HfPtSi [F-43m] / rVV10 / computed minimum vertical band gap: 1.964 eV
BAs [P63/mmc] / GFN1-xTB (tight binding) / C44: 3.59 GPa / Poisson's ratio (Voigt–Reuss–Hill average): 0.278; vs experimental value: BAs (cubic, F-43m): Poisson's ratio 0.22